| Crystal | System | Theory | Remark | Result |
|---|---|---|---|---|
| α-cristobalite SiO2(101) slab with 4.9 single Si–OH groups per square nanometer of surface | reaction O-Ta(NMe2)2(OH)2* + H2O → O-Ta(NMe2)(OH)3* + HNMe2 (co-reactant's ligand exchange; following O-H* + Ta(NMe2)5 → O-Ta(NMe2)4* + HNMe2 and then O-Ta(NMe2)4* + H2O → O-Ta(NMe2)3(OH)* + HNMe2 and then O-Ta(NMe2)3(OH)* + H2O → O-Ta(NMe2)2(OH)2* + HNMe2; the grafted Ta is bonded to one O and one OH of the surface), 1.63 nm² cell | HSE06-D3(BJ)//r2SCAN+rVV10 | - | post-reaction slab LUMO (vs. vacuum, any volatile product removed) -1.90 eV |
| H-covered Si(110) with one adatom bound to each topmost Si | etch step (*Si)(*SiH)2Si• + C2F6(g) → (*Si)(*SiH)2SiF + CF3(CF2)(g) (the dangling bond taking F from C2F6), 1.25 nm² cell | HSE06-D3(BJ)//r2SCAN+rVV10 | its k-points omit Γ, so the gap may be too wide | E_LUMO of the reacted slab (E_vac = 0, any gas product removed) -3.18 eV |
| hydroxylated α-Al2O3(0001), with 15.3 bridging OH per nm² | reaction O-H* + O-Sn(OH)3* → (O)2Sn(OH)2* + H2O (condensation; following O-H* + SnCl4 → O-SnCl3* + HCl and then O-SnCl3* + H2O → O-SnCl2(OH)* + HCl and then O-SnCl2(OH)* + H2O → O-SnCl(OH)2* + HCl and then O-SnCl(OH)2* + H2O → O-Sn(OH)3* + HCl; the grafted Sn is bonded to one O and two OH of the surface), 1.37 nm² cell | HSE06-D3(BJ)//r2SCAN+rVV10 | - | post-reaction slab LUMO (vs. vacuum, any volatile product removed) -1.52 eV |